[DFT (PBEsol)] B3-type GaN with Yb at 33.3% cation-site occupancy, unstressed, disorder represented by a single Ga₃₂Yb₁₆N₄₈ quasirandom cell (remark: not checked against measurements): unit-cell dimension a = 4.706 Å
[r2SCAN meta-GGA] YNi₄Si (Cmmm), with b the longest axis and c the shortest: length of lattice vector a = 5.027 Å, b-axis length = 8.121 Å, c-axis length = 3.909 Å
[r2SCAN+rVV10] polar orthorhombic (Pca21) Hf0.75Zr0.25O2 with La on 12.5% of the cation sites and compensating vacancies on 3.12% of the O sites, stress-free, one quasi-random Hf21Zr7La4O62 cell (remark: not checked against measurements): unit-cell dimension a = 5.278 Å, b-axis length = 5.101 Å, unit-cell parameter c = 5.153 Å
[DFT-LDA] layered hexagonal (held flat) Al0.83Sc0.17N with O on 6.25% of the anion sites and compensating vacancies on 2.08% of the cation sites, stress-free, one quasi-random Al39Sc8N45O3 cell (remark: not checked against measurements): unit-cell dimension a = 3.343 Å, unit-cell parameter c = 4.157 Å
[DFT (PBEsol)] perovskite BiScO3, stress-free, space group R3c, pseudocubic axes a ≤ b ≤ c: length of lattice vector a = 4.070 Å, cell length b = 4.070 Å, c-axis length = 4.070 Å, V per formula unit = 67.42 Å^3
[DFT (PBEsol)] (Mg, Mo)-codoped AlN in the rocksalt structure (12.5% and 4.17% of cation sites, respectively), unstressed, disorder represented by a single Al₄₀Mg₆Mo₂N₄₈ quasirandom cell (remark: not checked against measurements): unit-cell dimension a = 4.096 Å
[DFT (PBEsol)] Ba-doped polar orthorhombic ZrO₂ (Pca2₁) with Ba on 3.12% of cation sites and charge-compensating vacancies on 1.56% of O sites, (111) layer biaxially strained by +1%, one Zr₃₁BaO₆₃ quasirandom cell, no configurational averaging (remark: not checked against measurements): unit-cell dimension a = 5.298 Å, b-axis length = 5.073 Å, unit-cell parameter c = 5.111 Å
[r2SCAN+rVV10] B3-type GaN with Lu at 25% cation-site occupancy, unstressed, disorder represented by a single Ga₃₆Lu₁₂N₄₈ quasirandom cell (remark: not checked against measurements): unit-cell dimension a = 4.640 Å
[r2SCAN meta-GGA] AlN in the flat-layer P6_3/mmc-type hexagonal structure (planarity imposed), 8.33% of cation sites occupied by Gd, pinned to the wurtzite polymorph's (0001) surface mesh, biaxial in-plane strain of -2%, cation disorder from a single Al₄₄Gd₄N₄₈ SQS (remark: not checked against measurements): unit-cell dimension a = 3.109 Å, unit-cell parameter c = 4.810 Å
[DFT-LDA] Cd-substituted ZnO in the rocksalt structure (Cd cation-site fraction 50%), unstressed, disorder represented by a single Zn₂₄Cd₂₄O₄₈ quasirandom cell (remark: not checked against measurements; an electronic state is unsure): unit-cell dimension a = 4.454 Å
[DFT (PBEsol)] wurtzite AlN doped with 41.7% Sc on the cation sites, (0001) layer biaxially strained by +1%, one Al₂₈Sc₂₀N₄₈ quasirandom cell, no configurational averaging (remark: not checked against measurements): unit-cell dimension a = 3.351 Å, unit-cell parameter c = 4.825 Å
[DFT (PBEsol)] rock salt Zn0.67Mg0.33O with Na on 4.17% of the cation sites and compensating vacancies on 2.08% of the O sites, stress-free, one quasi-random Zn30Mg16Na2O47 cell (remark: not checked against measurements): unit-cell dimension a = 4.258 Å
[HSE06 hybrid DFT] B-doped wurtzite AlN with B on 8.33% of cation sites, filling adjacent (0001) planes one after another, Al₄₄B₄N₄₈ supercell, zero stress (remark: not checked against measurements): unit-cell dimension a = 3.072 Å, unit-cell parameter c = 4.897 Å
[r2SCAN+rVV10] layered hexagonal (held flat) Al0.75Sc0.25N with Zn on 2.08% of the cation sites and O on 2.08% of the anion sites, stress-free, one quasi-random Al35Sc12ZnN47O cell (remark: not checked against measurements): unit-cell dimension a = 3.395 Å, unit-cell parameter c = 4.257 Å
[DFT-LDA] Mg+Si co-substituted GaN in the zinc blende structure (cation site fractions: Mg 8.33%, Si 8.33%), unstressed, disorder represented by a single Ga₄₀Mg₄Si₄N₄₈ quasirandom cell (remark: not checked against measurements): unit-cell dimension a = 4.444 Å
[r2SCAN+rVV10] perovskite-phase SrTiO₃ with Na occupying 1 of the Sr sites and F occupying 1 of the O sites in 8 formula units, minimum-energy configuration among those sampled, fully optimized, Cm symmetry, a ≤ b ≤ c in pseudocubic notation (remark: not checked against measurements): length of lattice vector a = 3.892 Å, cell length b = 3.892 Å, c-axis length = 3.897 Å, V per formula unit = 59.03 Å^3, average M–X–M angle between connected octahedra = 169.9 °, largest absolute difference between a cell angle and 90° = 0.1 °
[RPBE] Ti₂PbC (P6₃/mmc): length of lattice vector a = 3.2508 Å, c-axis length = 14.1702 Å [experiment: a = 3.2, c = 13.81 Å (MAX phase)]
[DFT (PBEsol)] P/N co-substituted anatase TiO₂ with 1 P on the Ti sublattice and 1 N on the O sublattice per 8 f.u., lowest-energy configuration found, zero stress, space group P1, axes of the ideal anatase cell with a ≤ b (remark: not checked against measurements): length of lattice vector a = 3.703 Å, cell length b = 3.831 Å, c-axis length = 9.691 Å, V per formula unit = 34.37 Å^3, largest absolute difference between a cell angle and 90° = 0.8 °
[r2SCAN+rVV10] layered hexagonal AlN alloyed with Zn and Ti (4.17% and 4.17% of the cation sublattice, respectively), flat layers imposed, unstressed, disorder represented by a single Al₄₄Zn₂Ti₂N₄₈ quasirandom cell (remark: not checked against measurements): unit-cell dimension a = 3.302 Å, unit-cell parameter c = 4.164 Å
[DFT-LDA] layered hexagonal (held flat) GaN with compensating vacancies on 4.17% of the cation sites and compensating vacancies on 4.17% of the N sites, Ga₄₆N₄₆ supercell, zero stress: unit-cell dimension a = 3.287 Å, unit-cell parameter c = 4.657 Å
[DFT-LDA] layered hexagonal (held flat) Al0.67Sc0.33N with Zn on 6.25% of the cation sites and compensating vacancies on 2.08% of the N sites, stress-free, one quasi-random Al29Sc16Zn3N47 cell (remark: not checked against measurements): unit-cell dimension a = 3.423 Å, unit-cell parameter c = 4.233 Å
[DFT (PBEsol)] Yb-substituted GaN in the rocksalt structure (Yb cation-site fraction 25%), unstressed, disorder represented by a single Ga₃₆Yb₁₂N₄₈ quasirandom cell (remark: not checked against measurements): unit-cell dimension a = 4.409 Å
[DFT (PBEsol)] rutile TiO2 with 1 Si for Ti in 8 formula units, (110) film clamped to the lattice of RuO2, space group P1, the ideal rutile cell's axes a ≤ b (remark: not checked against measurements; for one orientation of the dopants): length of lattice vector a = 4.461 Å, cell length b = 4.463 Å, c-axis length = 3.094 Å, V per formula unit = 30.80 Å^3, largest absolute difference between a cell angle and 90° = 0.2 °
[DFT (PBEsol)] SrTiO₃ (perovskite, 4 f.u. cell, 3 Ba in place of Sr), lowest arrangement found, (110) film at 0% biaxial strain, space group Pm, pseudocubic axes a ≤ b (remark: not checked against measurements; for one orientation of the dopants): length of lattice vector a = 3.968 Å, cell length b = 3.968 Å, c-axis length = 3.966 Å, V per formula unit = 62.43 Å^3, average M–X–M angle between connected octahedra = 173.0 °, largest absolute difference between a cell angle and 90° = 0.1 °